When GeHoMg (P-62m, #189) is calculated with a calculation of the electrons' pair interaction (RPA screening on LDA's bands), the screened Coulomb repulsion μ is 0.58.